crystal  space group  method  K0 [GPa]
TaTiNbAu  P4mm, tetragonal  PBEsol  177